Computed values

1. Ni2Si (dinickel silicide) (No. 62), vacancy-assisted Fe migration, on Ni's site, paired with a vacancy of Ni, axes b < a < c, rich limits set by the pure elements or spontaneous vacancies, ignoring other compounds: PBEsol on r2SCAN geometries (remark: the same calculation in r2SCAN missed its lab check; diffusion in real samples may be far faster) activation energy of diffusion with equilibrium vacancies, Ni-rich 2.59 eV, activation energy of diffusion with equilibrium vacancies, Si-rich 1.65 eV